DFT results

| crystal | symmetry | system | theory | result |
|---|---|---|---|---|
| anti-Ruddlesden-Popper Na4OI2 | - | - | HSE | calculated minimum direct energy gap 3.639 eV |
| InSiO3 | P-31m | (11-20) surface, 9.5 Å film | HSE | ionization potential (IP) 7.9 eV |